DFT results

compound & symmetry & system & functional & remark & result \\
\hline
Al5 As3 In2 Sb4 & R3m & at 2 GPa & N12 & - & volume 26.6 A^3/atom \\
As1 Cs4 I1 & R-3m & - & M06-SX & doubtful: the gap is so narrow that the bands may be crossed or inverted & calculated Eg 0.09 eV \\
Pt2 Rh1 & P-3m1 & - & PET-OMAD-S (machine-learned potential) & - & C44 84.70 GPa; ν_VRH 0.341; longitudinal wave velocity of the polycrystalline aggregate 4.577 km/s; shear sound speed (polycrystalline) 2.246 km/s; Debye temperature (elastic) 308.0 K \\
Pb2 Se3 Sn1 & Imm2 & - & PET-OMAD-S (machine-learned potential) & - & volume 27.8 A^3/atom \\
Ag1 W1 & P4/nmm & - & GGA-PBEsol & - & formation energy per atom 0.43 eV atom⁻¹ \\
Cl6 Ge1 Tl1 Y1 & P312 & - & r²SCAN & - & harmonic mean of the directional hole effective masses 2.033 m₀ \\
Pt4 W1 & I4/m & - & optB86b-vdW & - & density of states within about 0.4 eV of the Fermi energy 0.841 states/eV per atom \\
Sr2 Zn3 & Immm & - & mBEEF & - & density of states within about 0.2 eV of the Fermi energy 0.555 states/eV per atom \\
Sn1 Te1 Tl2 & I-42d & - & r²SCAN & - & wavenumber of the lowest-lying optical phonon at the Brillouin zone centre (negative if imaginary) 16.82 cm⁻¹ \\
Cu1 Pd1 Ta1 & P-6m2 & - & LDA & - & density of states within about 0.2 eV of the Fermi energy 0.662 states/eV per atom; Fermi-surface average of vF 4.852 10⁵ m/s \\
Ir3 Li3 Si2 Sn1 Ti3 & Imm2 & - & HSE06 & - & volume 13.8 A^3/atom \\
H6 Ir1 Na1 Sn1 & P3m1 & - & r2SCAN+rVV10 & - & volume 10.7 A^3/atom \\
Hg1 Mg1 Te2 & Pmn2₁ & - & LDA & doubtful: it includes the strain energy of another functional's geometry & formation energy per atom -0.45 eV atom⁻¹ \\
S3 Sr1 & Pc & - & GGA-PBEsol & - & bulk modulus B0 36 GPa \\
V3Se2 & I4/mmm & - & r²SCAN & - & density of states within about 0.2 eV of the Fermi energy 0.609 states/eV per atom \\
AuNiTe2 & R-3m & on the lattice of AgNiTe2 & TM & - & calculated Eg 0.00 eV \\